DFT results

1. InPtTa (F-43m): r²SCAN VRH shear modulus G 72.81 GPa, polycrystalline Young's modulus (Hill) 191.8 GPa, C11 255.4 GPa, C12 135.0 GPa, C44 82.65 GPa, Poisson's ratio (Voigt–Reuss–Hill average) 0.317
2. Cu2NiCo (P3m1): EAM (force field) VRH shear modulus G 60.45 GPa, polycrystalline Young's modulus (Hill) 158.8 GPa, C11 244.8 GPa, C12 120.5 GPa, C13 71.72 GPa, C33 263.1 GPa
3. PdPtRhTi (P-1): PET-OMat-S (machine-learned potential) VRH shear modulus G 107.0 GPa, polycrystalline Young's modulus (Hill) 275.2 GPa, Poisson's ratio (Voigt–Reuss–Hill average) 0.285, longitudinal sound velocity v_l (polycrystalline) 5.310 km s⁻¹, S-wave velocity of the polycrystalline material 2.909 km s⁻¹, Debye temperature derived from elastic moduli 392.9 K
4. RhNiCu2 (C2/m): SevenNet-l3i5 (machine-learned potential) VRH shear modulus G 59.98 GPa, polycrystalline Young's modulus (Hill) 162.3 GPa, Poisson's ratio (Voigt–Reuss–Hill average) 0.353, longitudinal sound velocity v_l (polycrystalline) 5.215 km s⁻¹, S-wave velocity of the polycrystalline material 2.483 km s⁻¹, Debye temperature derived from elastic moduli 360.0 K
5. Cu2Pd5Hf (I4/mmm): PET-OMat-S (machine-learned potential) VRH shear modulus G 62.48 GPa, polycrystalline Young's modulus (Hill) 166.1 GPa, C11 241.8 GPa, C12 102.1 GPa, C13 145.8 GPa, C33 187.8 GPa
6. In3MgBa (I-4m2): PET-OMat-S (machine-learned potential) VRH shear modulus G 20.49 GPa, polycrystalline Young's modulus (Hill) 51.32 GPa, Poisson's ratio (Voigt–Reuss–Hill average) 0.252, longitudinal sound velocity v_l (polycrystalline) 3.340 km s⁻¹, S-wave velocity of the polycrystalline material 1.922 km s⁻¹, Debye temperature derived from elastic moduli 203.8 K
7. ScSr2O3F (P4/nmm): SevenNet-0 (machine-learned potential) VRH shear modulus G 41.49 GPa, polycrystalline Young's modulus (Hill) 108.1 GPa, C11 147.8 GPa, C12 61.51 GPa, C13 61.71 GPa, C33 153.6 GPa
8. Ga2TeS (P2/m): PET-MAD-S 1.6+D3(BJ) (machine-learned potential) VRH shear modulus G 13.46 GPa, polycrystalline Young's modulus (Hill) 35.28 GPa, Poisson's ratio (Voigt–Reuss–Hill average) 0.310
9. Sn3Si5C4Ge4 (Cm): PET-MAD-S 1.6 (machine-learned potential) VRH shear modulus G 62.60 GPa, polycrystalline Young's modulus (Hill) 156.9 GPa, ω_max(Γ) of the simulation cell 761.0 cm^-1, ΔE_mix vs. Pmc21 Si2CGe and Pmc21 Sn2CGe -12.41 meV per atom, Poisson's ratio (Voigt–Reuss–Hill average) 0.253, Vickers hardness H_V from an empirical formula 9.452 GPa
10. MgCd3Zn2Te3Se3 (Cm): MACE-MPA-0 (machine-learned potential) VRH shear modulus G 15.94 GPa, polycrystalline Young's modulus (Hill) 42.27 GPa, ω_max(Γ) of the simulation cell 263.7 cm^-1, ΔE_mix vs. Cm MgCd3Zn2Se6 and Cm MgCd3Zn2Te6 12.97 meV per atom, Poisson's ratio (Voigt–Reuss–Hill average) 0.326, longitudinal sound velocity v_l (polycrystalline) 3.507 km s⁻¹
11. SnVO4 (Cmmm): GGA-PBEsol VRH shear modulus G 105.9 GPa, polycrystalline Young's modulus (Hill) 274.0 GPa, largest local magnetic moment (spin contribution) 0.852 Bohr magnetons, Poisson's ratio (Voigt–Reuss–Hill average) 0.293, longitudinal sound velocity v_l (polycrystalline) 7.824 km s⁻¹, S-wave velocity of the polycrystalline material 4.231 km s⁻¹
12. MgSnAt4 (C2/m): PET-MAD-S 1.6+D3(BJ) (machine-learned potential) VRH shear modulus G 7.49 GPa, polycrystalline Young's modulus (Hill) 18.69 GPa, Poisson's ratio (Voigt–Reuss–Hill average) 0.248